brownmillerite barium indate by r²SCAN (remark: without LO-TO splitting) -> maximum zone-center phonon frequency (no LO-TO splitting) 643 cm^-1